Calculated properties

We ran DFT (r2SCAN) on CuAgAuGa [F-43m] and found that its electronic DOS at the Fermi energy is 0.26 per eV per atom.